First-principles data

Crystal  Case  Theory  Remark  Electron SBH at the interface on the head side of the polarization vector [eV]
(001)-oriented polar orthorhombic Hf0.5Zr0.5O2 (space group Pca2_1) between short-circuited titanium-terminated TiN(111) electrodes  thickness: 8 cation planes, alloy: ordered, electrodes: TiN (B1) strained to the film, model: abrupt single-domain, P reference: cubic fluorite  r2SCAN+rVV10  the same calculation in HSE06 missed its lab check; the film became distorted at an interface  0.39